DFT results

Ba3P4 (010) surface (Fdd2), BaP-terminated, with BaP2 beneath
functional: r2SCAN+rVV10
γ_surf: 0.64 J/m²

Ni3AuSi6 (R-3m), (10-11) surface, ending in half a plane of Ni over Si, Si, Si, Ni and Au
functional: r2SCAN
γ_surf: 1.63 J/m²

Ca2Ni7 (R-3m), (0001) surface, ending in half a plane of Ni over Ca
functional: r2SCAN
γ_surf: 1.23 J/m²

KNaThF6 (10-10) surface (P-3), F-terminated, with half a layer of Na and F beneath
functional: r2SCAN
γ_surf: 0.51 J/m²

ZrMoGe (Pnma), (001) surface, ending in Zr over Ge
functional: r2SCAN
γ_surf: 2.29 J/m²

Y2Si2O7 (001) surface (P2_1/m), terminated by 2 O, with Si beneath
functional: r2SCAN
γ_surf: 1.08 J/m²

Gd3GaO6 (010) surface (Cmc2_1), terminated by 2 O, with O beneath
functional: r2SCAN
γ_surf: 1.75 J/m²

SrTeO3 (P21/c), (10-1) surface, ending in O over O and O
functional: r2SCAN
γ_surf: 0.41 J/m²

ScZr6In (P4/mmm), (101) surface, ending in half a plane of ZrIn over 2 Zr
functional: r2SCAN
γ_surf: 1.79 J/m²

Sr5Ag2Zn (110) surface (I4/mcm), terminated by half a layer of Sr2Zn2, with 2 Sr beneath
functional: r2SCAN
γ_surf: 0.57 J/m²

TlAgO2 (R-3m), (01-12) surface, ending in O over TlAg
functional: r2SCAN
γ_surf: 0.53 J/m²

TiP (P63/mmc), (0001) surface, ending in half a plane of P over Ti
functional: r2SCAN
γ_surf: 2.24 J/m²